Crystal	Space group	Theory	Remark	Mean electron effective mass [m_e]
GeLi$_2$RaSe$_4$	I$\bar{4}$2m	PBEsol	-	0.39
barium silver iodide (BaAgI$_3$)	C2/m	PBEsol	-	0.28
cesium lithium cadmium oxide (CsLiCdO$_2$)	P$\bar{1}$	SCAN+rVV10	-	0.35
CaMgAgGaSe4	I-4	PBEsol	-	0.16
Ag$_2$S$_2$SnTe	Cmc2$_1$	HISS	-	0.17
ordered InTe$_{0.5}$S$_{0.5}$	Pmn2$_1$	PBEsol	-	0.18
Br$_6$Cs$_2$I$_3$Rb	C2/m	HSE06	-	0.79
P$_3$SbSr$_4$Zn$_2$	Cm	AM05	-	0.76
AsCdPSi	I2$_1$2$_1$2$_1$	vdW-DF-cx	-	0.17
YAgSTe	P21	PBEsol	-	0.40
Ge$_2$Pd$_2$S$_4$SeTe	Cm	rev-vdW-DF2	doubtful: two programs disagree under rev-vdW-DF2	0.33
BiInS$_2$Te	Pm	SCAN+rVV10	-	0.27